DFT results

PBEsol run on MgLu2TiO6 (space group P21/c) finished: lowest optical phonon at the zone centre (negative if imaginary) = 72.01 cm⁻¹
PBEsol run on Ga₄Ni₂ScLu (space group Amm2) finished: longitudinal speed of sound in a polycrystal = 4.985 km/s, transverse speed of sound in a polycrystal = 2.836 km/s, elastic Debye temperature = 376.5 K
AM05 run on BaMgAsF (space group P4/nmm), Ge substituting for As, 1 in 8 (remark: doubtful) finished: net spin moment of the cell = 0.332 μB, largest spin moment on one atom = 0.075 μB
MS2 run on tungsten (space group Pm3̄n), Li at a substitutional site (12-fold site), 1 out of 32 (remark: doubtful: it includes the strain energy of another functional's geometry) finished: substitution energy = 2.14 eV
LDA run on AuAsO₄ (space group I4̄) (remark: doubtful: it includes the strain energy of another functional's geometry) finished: formation energy = -0.93 eV per atom
HISS run on TaAu5 (space group C2/m) finished: density of states within about 0.2 eV of the Fermi level = 0.364 states/eV per atom
vdW-DF-C09 run on Sn₄Rh₃ (space group R3̄m) finished: density of states within about 0.2 eV of the Fermi level = 0.446 states/eV per atom
N12 run on SnCoRuMn (space group F4̄3m), (1 1 0) slab, 8.6 Å thick layer finished: magnetic moment = 0.98 μB per atom
PBEsol run on BaMnPF (space group P4/nmm), (100) surface, 7.9 Å film finished: magnetic moment = 0.46 μB per atom
PBEsol run on Ga₄Au₃MgSr₂ (space group P4̄m2) finished: lattice constant a = 4.390 Å, lattice constant c = 11.03 Å
HSEsol run on Mg₂BaSb₂ (space group C2/c), neutral O at an interstitial site, 40 atoms per supercell finished: computed widest gap near the Fermi level = 1.406 eV, computed gap between filled and empty levels = 1.406 eV
PBEsol run on ordered Au₄Cu₃In₀.₅Ga₀.₅ (space group Cmmm) finished: formation energy = -0.09 eV per atom
HISS run on Pt₃Ti (space group I4/mmm) finished: density of states within about 0.2 eV of the Fermi level = 0.339 states/eV per atom, mean Fermi velocity = 5.869 10⁵ m/s
HSEsol run on CoTaTe₂ (space group P2₁/c) finished: density of states within about 0.4 eV of the Fermi level = 0.259 states/eV per atom
r2SCAN run on NiCuAl2 (space group R3m), (11-20) surface, 5.5 Å film finished: work function = 4.46 eV
r2SCAN run on BiSrLi (space group Pnma), (1 0 0) slab, 8.1 Å thick layer (remark: doubtful: the cells may differ in a second way, such as a distortion that only some of them made, so their differences needn't come from the stated change) finished: surface energy = 0.76 J/m²
OFR2 run on indium(III) phosphide (space group P4₂/mnm), (1 0 0) slab, 17.9 Å thick layer finished: ionization energy = 5.23 eV; vs measured: InP (F-43m): ionisation energy 5.65 eV ((100) face, cleaned and annealed surface, UV photoemission)
HSE03 run on V₂UO₆ (space group P3̄1m), neutral vacancy on the O sublattice, 27 atoms per supercell finished: net spin moment of the cell = 14 μB, largest spin moment on one atom = 1.414 μB
PBEsol run on In₂YRbI₆ (space group R3), neutral vacancy on the I sublattice (2-fold site), 30 atoms per supercell finished: net spin moment of the cell = 1 μB, largest spin moment on one atom = 0.148 μB
HSE06 run on cubic perovskite SrFeO3 (space group Pm-3m), La substituting for Sr, 1 in 7 finished: net spin moment of the cell = 29 μB, largest spin moment on one atom = 3.708 μB
LAK run on Y4BiTe3 (space group Cmmm) finished: density of states within about 0.4 eV of the Fermi level = 0.499 states/eV per atom
SevenNet-l3i5 (machine-learned potential) run on MgCa₅TeS₅ (space group Cm) finished: bulk modulus = 44 GPa
r2SCAN run on ordered HfSn₀.₅Ge₀.₅O₄ (space group Pmmm), F dopant on an O site (next to 1 Hf and 2 Sn), 1 out of 24 finished: computed widest gap near the Fermi level = 2.259 eV, computed gap between filled and empty levels = 0.000 eV
PBEsol run on Au₃Ti₂ (space group P4/nmm), (1 0 0) slab, 11.8 Å thick layer finished: work function = 4.18 eV